monoclinic zirconia [P21/c, monoclinic], oxygen divacancy, charge -1, spin 1/2, on the O site with 4 Zr at a mean 2.21 Å and the O site with 4 Zr at a mean 2.21 Å, about Ci symmetry, nucleus: Zr with 5 O at 2.06 to 2.26 Å, with the most spin, mean of 2 alike
functional: hybrid DFT (HSE06)
remark: hardly checked against measurements for such a metal; much of the isotropic part may be the PAW potential's error; the isotropic part is numerically unsure by about 3 MHz; the orbital term is left out, and may be large; the isotropic part lacks core polarization
zirconium-91 principal hyperfine coupling (smallest in magnitude): -3.00 MHz
intermediate-magnitude principal value of the ⁹¹Zr hyperfine tensor: -5.84 MHz
⁹¹Zr hyperfine interaction tensor eigenvalue of greatest magnitude: 18.7 MHz